DFT results

crystal; symmetry; case; functional; remark; result
C14 Laves phase TaCo2; -; +1.5% uniaxial deformation along [11-20]; EAM (force field); -; "energy difference ΔE with respect to the unstrained lattice 1.678 meV per atom; stress along the uniaxial loading direction (positive for tension) 2.722 GPa"
BeCu2SiS4; No. 39; -; DFT-PBEsol; doubtful; directionally averaged hole effective mass (harmonic mean) 0.988 m_0
CoPd3Ni4; No. 139; -; HISS; -; "electronic density of states near the Fermi level (within about 0.2 eV) 0.244 states/eV per atom; spin polarization near the Fermi level -18.90 %; largest local magnetic moment (spin contribution) 2.032 μB"
Pd6MnNiS8; No. 10; uniaxial ε_[100] = +1%, ε⊥ = 0; BEEF-vdW; -; "electronic density of states near the Fermi level (within about 0.4 eV) 0.295 states/eV per atom; spin polarization near the Fermi level -18.75 %; largest local magnetic moment (spin contribution) 3.743 μB"